| Compound | Symmetry | System | Functional | Remark | Result |
|---|---|---|---|---|---|
| SiH2(NHtBu)2 adsorbed on GaN(0001), with OH on three in four of the top Ga atoms and H2O on the rest | - | coverage 0.95 per nm², intact | HSE06-D3//r2SCAN+rVV10 | not checked against measurements; the slab has an unscreened polarization field; the surface is metastable, as it has a lower form | adsorption energy (negative if bound) -0.90 eV |
| bare Co(0001) slab | - | O atom (bonded to C, and to 2 Co of the surface) of intact adsorbed tricarbonyl(1,3-cyclohexadiene)ruthenium, at a coverage of 1.19/nm² | RPBE ΔSCF on r2SCAN+rVV10 geometries | not checked against measurements | core-level O 1s binding-energy shift (relative to O bonded to C in gaseous Ru(chd)(CO)3, after adding the adsorbate-free surface's work function) -2.75 eV |
| InGaZnO₄ | P2/m, monoclinic | antisite Zn on the Ga sublattice paired with antisite Ga on the Zn sublattice, cation-ordered cell, M = 1 μB at charge +1, M = 0 μB at charge 0, metastable structure in charge state 0 | hybrid DFT (HSE06) | from an extrapolated curve; such values missed their lab check | E_rel (q = +1, from the q = 0 geometry) 0.62 eV; Huang–Rhys factor in charge state +1, starting from the geometry of charge state 0 19 |
| HfO₂(001) (monoclinic, aminated, 3.8 bridging NH₂ + 3.8 bridging OH per nm²) | - | F atom (bonded to 2 Hf of the surface) of reacted MoF6 (split into F5Mo (on O) and F (on Hf)), at a coverage of 0.95/nm² | r2SCAN ΔSCF on r2SCAN+rVV10 geometries | its lab check passed, but had no case like this; the surface is metastable, as it has a lower form; other products may be lower | F 1s core-level binding energy (CLBE, from the surface's pre-adsorption vacuum level, aligned to one measured peak) 689.51 eV |
| tetragonal SrTiO₃ | - | H in an interstitial position paired with an Al substitutional on Ti, charge 0, atom: O with 1 H at 0.97 Å, 1 Al at 1.95 Å, 1 Ti at 2.23 Å and 4 Sr at 2.65 to 3.00 Å, 1.0 Å from the defect | DFT (r2SCAN) | - | ground-state Bader charge of O -1.44 e; shift in the QTAIM atomic charge of O from its value in the defect-free crystal -0.13 e |
| pristine AlN(101̄0) | - | Si atom (in Cl4Si2; bonded to 2 Cl and Si, and to N of the surface; one of 2 alike) of reacted Si2Cl6 (split into Cl4Si2 (on Al and N) and 2 × Cl (on Al)), at a coverage of 1.08/nm² | HSE06 ΔSCF on r2SCAN+rVV10 geometries | its lab check passed, but had no case like this; other products may be lower | Si 2p3/2 core-level binding energy (CLBE, from the surface's pre-adsorption vacuum level, aligned to one measured peak) 107.61 eV |
| hydroxylated anatase TiO₂(001) surface (4.7 terminal OH/nm²) | - | Si atom (in C4H13N2Si; bonded to H and 2 N, and to O of the surface) of the adsorbed product of the step O-H* + SiH(NMe2)3 → O-SiH(NMe2)2* + HNMe2, at a coverage of 0.78/nm² | HSE06 ΔSCF on r2SCAN+rVV10 geometries | its lab check passed, but had no case like this; the real surface's full reconstruction is left out; the product may have lower forms | Si 2p3/2 core-level binding energy (CLBE, from the surface's pre-adsorption vacuum level, aligned to one measured peak) 106.89 eV |
| amorphous GeS2 | - | one Ne atom, at one cell's bottleneck, in a ring of 9 Ge and 8 S atoms, centred 2.4 Å from the nearest atom of the undisturbed glass, closest contact Ne to S 2.84 Å | rev-vdW-DF2 on r2SCAN+rVV10 geometries | not checked against measurements; a learned potential made the glass; the top is approximate, as no saddle converged | permeation activation energy EP (maximum along the most favorable pathway through the glass, measured from the free gas) 0.31 eV |
| a-In–Ga–Zn–O with cation ratio In:Ga:Zn = 1:4:1 | - | O atom (of a hydroxyl; neighbours Ga at 1.85 Å (which has 5 O), Zn at 1.94 Å (4 O); H at 0.989 Å; 0.99 Å from the defect) at an O vacancy holding two H (charge +2; as one H on metal and a hydroxyl; the missing O was bonded to 3 Ga and 1 Zn; nearest metals Ga at 1.8 Å, Ga at 2.0 Å, Ga at 2.4 Å, Zn at 2.7 Å and Ga at 3.5 Å) | DFT (r2SCAN) | such values missed their lab check; a learned potential made the glass; the sign means little, as η is near 1 | ¹⁷O QCC (C_Q) 5.92 MHz; asymmetry parameter η of the electric field gradient tensor 0.90 |
| gaseous Si(OH)(OMe)2 | - | name: hydroxodimethoxosilicon | G0W0@ωB97X-D3(BJ)//ωB97X-D3(BJ) | not checked against measurements | binding energy of the occupied level numbered 7 from the HOMO, degenerate sets counted once 13.7 eV; binding energy of the occupied level numbered 8 from the HOMO, degenerate sets counted once 14.1 eV; binding energy of the occupied level numbered 9 from the HOMO, degenerate sets counted once 15.3 eV; binding energy of the occupied level numbered 10 from the HOMO, degenerate sets counted once 15.6 eV; binding energy of the occupied level numbered 11 from the HOMO, degenerate sets counted once 15.7 eV; binding energy of the occupied level numbered 12 from the HOMO, degenerate sets counted once 16.0 eV |
| reaction Rh(acac)(cod)* → Rh(acac)* + cod* on Rh(111) precovered with 10.2 H per nm² | - | 1.57 nm² cell, acac: acetylacetonate, cod: 1,5-cyclooctadiene | r2SCAN+rVV10//rev-vdW-DF2 | the same calculation in rev-vdW-DF2 missed its lab check on clean surfaces' barriers; only an estimate, as no saddle converged; the slab's lower magnetic state isn't used | activation barrier relative to the adsorbed reactant 2.13 eV; transition-state level on the energy profile, with the gas-phase reactant as zero -0.89 eV |
| alpha-Al₂O₃ | - | Au substitutional on Al, total magnetic moment 0 μB for q = +2 and 1 μB for q = +1 | DD-r2SCAN + one-dimensional multiphonon theory with HSE06 coupling | such values missed their lab check badly, and real capture can be far faster | direct non-radiative multiphonon capture cross-section for holes at 300 K, defect initially in charge state +1 3.6e-23 cm² |
| NH₄⁺-assisted Si–N cleavage by aqueous HF₂⁻ in the Si(CH₃)(OH)₂-NHSiH₃ model of SiCN | - | associative mechanism, not the lowest pathway located, 3 additional explicit waters, preformed etchant complex at 1 mol/L | ωB97M-V/SMD//B3LYP-D4 | this method missed its lab check; ωB97M-V's Si-N barriers are far below those from measured etch rates | ΔG‡ at 25 °C (maximum rise in G from the reactants or any prior minimum) 69.0 kJ/mol |
| oxidation of the Ge–Si bond in the SiGe cluster model Ge(SiH₃)₃-SiH₃ by HO₂⁻ in water | - | explicit solvation by 3 extra waters, 1 molar etchant, oxidation in more than one elementary step | r2SCAN-D4/SMD//B3LYP-D4 | this method missed its lab check | free energy of INT2 (bond broken, no replacement group bound) with respect to the isolated reactants at 25 °C 1.3 kJ/mol |
| LiF | Fm3̄m, cubic | stretched along [111], otherwise unconstrained | RPBE | past the first instability in r2SCAN | true tensile stress at 47.5% strain 29.8 GPa; true tensile stress at 50% strain 29.7 GPa; true tensile stress at 52.5% strain 29.6 GPa; true tensile stress at 55% strain 29.3 GPa; true tensile stress at 57.5% strain 28.9 GPa |
| 4H-SiC | P63mc | vanadium (V, which isn't a vacancy) on Si's site next to a vacancy of C, 4H polytype, charge -2, spin 1/2, on the hexagonal site of C and the quasi-cubic site of Si, about Cs symmetry, nucleus: Si with 3 C at 1.92 to 1.96 Å and 1 V at 2.58 Å, 2.58 Å from the atom with the most spin, mean of 2 alike | PBEsol on HSE06 geometries | the isotropic part lacks core polarization | A_iso(²⁹Si) 48.1 MHz; A_dip(²⁹Si) (A∥ = A_iso + 2A_dip) 2.55 MHz |